Formula  Space group  Method  Remark  ΔH_mix relative to KInP (C2/m) and KInAs (C2/m) [meV atom⁻¹]
K4In4AsP3  P1  BEEF-vdW  doubtful: it includes the strain energy of another functional's geometry  1.667
K2In2AsP  P-1  BEEF-vdW  doubtful: it includes the strain energy of another functional's geometry  1.530